Simulation summary

r²SCAN predicts that a Ga atom (bonded to 4 O; 3.29 Å from the defect) at interstitial H (charge -1; as H on metal; nearest metals Zn at 1.7 Å, Zn at 1.7 Å, Ga at 3.3 Å, Zn at 3.5 Å and In at 3.7 Å) in InGaZnO₄ in a low-density amorphous state at 5.53 g/cm³ (remark: such values missed their lab check; a learned potential made the glass; usually not the lowest form at this charge) has a NQCC C_Q for Ga-71 of 17.9 MHz and an EFG asymmetry parameter η of 0.84.